First-principles data

Task: estimate the DFT-PBEsol result for trigonal ordered CdS0.5Se0.5 [P3m1] (under biaxial strain of +2.25% in the (11-20) plane).
Answer: unit cell dimension a 4.251 angstrom, length of lattice vector c 28.07 angstrom, mass density 5.201 g/cm3, mean nearest-neighbour distance 2.571 angstrom, minimum distance from Cd to its nearest neighbors 2.543 angstrom and distance from cadmium to the furthest atom in its first coordination sphere 2.662 angstrom